pristine Mo(110) compared to a-SiO2 with a surface OH density of 4.1 per nm², initial uptake of Hf(NO3)4 with no inhibitor, at 10 Pa precursor / transition-state theory on r2SCAN+rVV10 (no better than guessing on published processes) (remark: this method missed its lab check on sticking probabilities; first steps on ideal surfaces, not a film's selectivity; one patch of a glass that a learned potential made; the slab has a lower form; this approach missed its lab check on selectivity; uptake on Mo(110) may be too high) / decadic logarithm of the uptake rate ratio r(Mo(110))/r(SiO2) at 250 °C 2.6 / decadic logarithm of the uptake rate ratio r(Mo(110))/r(SiO2) at 350 °C 3.2